{"formula": "Sc₂Zn₂Zr₃", "sg": "R3m, rhombohedral", "case": "(112̄0) surface, 7.2-Å-thick slab", "xc": "hybrid DFT (HSE06)", "N(E) within ~0.2 eV of EF [states/eV per atom]": 0.904}
{"formula": "Ge4C", "sg": "C2/m", "case": "(110) surface, 3.6 Å film", "xc": "DFT (PBEsol)", "N(E) within ~0.2 eV of EF [states/eV per atom]": 0.226}
{"formula": "Hf3Pt2NiAl3", "sg": "P-62m", "xc": "DFT (r2SCAN)", "N(E) within ~0.2 eV of EF [states/eV per atom]": 0.253}
{"formula": "Ga₅IrZr₃", "sg": "P6̄2m, hexagonal", "case": "(101̄0) surface, 17.2-Å-thick slab", "xc": "DFT (PBEsol)", "N(E) within ~0.2 eV of EF [states/eV per atom]": 0.342}
{"formula": "NbPd₈Ti₂", "sg": "C2/m, monoclinic", "case": "(001) surface, 12.0-Å-thick slab", "xc": "hybrid DFT (HSE06)", "N(E) within ~0.2 eV of EF [states/eV per atom]": 0.432}
{"formula": "CN₃Nb₂V₂", "sg": "P3m1, trigonal", "case": "(112̄0) surface, 5.8-Å-thick slab", "xc": "DFT (r2SCAN)", "N(E) within ~0.2 eV of EF [states/eV per atom]": 0.288, "spin polarization near the Fermi level [%]": 44.00, "largest local magnetic moment (spin contribution) [μ_B]": 1.249}
{"formula": "CuGeSr", "sg": "P6̄m2, hexagonal", "case": "(112̄0) surface, 10.4-Å-thick slab", "xc": "r²SCAN+D3(BJ)+SOC", "N(E) within ~0.2 eV of EF [states/eV per atom]": 0.647}
{"formula": "AsPd₃Se", "sg": "C2/m, monoclinic", "xc": "hybrid DFT (HSE06)", "N(E) within ~0.2 eV of EF [states/eV per atom]": 0.444}
{"formula": "LaY5As6", "sg": "C2/m", "case": "(010) surface, 12.3 Å film", "xc": "DFT (r2SCAN)", "N(E) within ~0.2 eV of EF [states/eV per atom]": 0.165}
{"formula": "Ir2Sn3", "sg": "C2/c", "xc": "BLYP", "N(E) within ~0.2 eV of EF [states/eV per atom]": 0.389}
{"formula": "Ti3NSe", "sg": "Cmcm", "case": "(110) surface, 12.2 Å film", "xc": "DFT (PBEsol)", "N(E) within ~0.2 eV of EF [states/eV per atom]": 0.625}
{"formula": "Sc5RuPd4", "sg": "P4/mmm", "xc": "HSE03", "N(E) within ~0.2 eV of EF [states/eV per atom]": 0.442}
{"formula": "CoPd₃", "sg": "I4/mmm, tetragonal", "case": "(100) surface, 5.7-Å-thick slab", "xc": "DFT (PBEsol)", "N(E) within ~0.2 eV of EF [states/eV per atom]": 1.484, "spin polarization near the Fermi level [%]": -63.56, "largest local magnetic moment (spin contribution) [μ_B]": 2.196}
{"formula": "Ag₂Ca₃Zn", "sg": "Cmmm, orthorhombic", "xc": "DFT (PBEsol)", "N(E) within ~0.2 eV of EF [states/eV per atom]": 0.790, "arithmetic mean of the Voigt and Reuss shear moduli [GPa]": 15.99, "Hill-averaged Young's modulus [GPa]": 42.39, "isotropic Poisson ratio (VRH)": 0.326, "polycrystalline longitudinal elastic wave velocity vl [km/s]": 3.650, "polycrystalline transverse sound velocity [km/s]": 1.856}
{"formula": "Ca₂Mg₆Y", "sg": "P6/mmm, hexagonal", "xc": "DFT (r2SCAN)", "remark": "doubtful", "N(E) within ~0.2 eV of EF [states/eV per atom]": 0.752}
{"formula": "HfZrSbAs", "sg": "P-6m2", "xc": "DFT (PBEsol)", "N(E) within ~0.2 eV of EF [states/eV per atom]": 0.255, "arithmetic mean of the Voigt and Reuss shear moduli [GPa]": 62.65, "Hill-averaged Young's modulus [GPa]": 160.1, "elastic constant C11 [GPa]": 166.8, "elastic constant C12 [GPa]": 85.44, "elastic constant C13 [GPa]": 97.68}